DFT results

Formula; Space group; System; Functional; E_vac − E_VBM [eV]
Fe2Cr3O12; P-1; (01-1) slab; r²SCAN+U; 8.58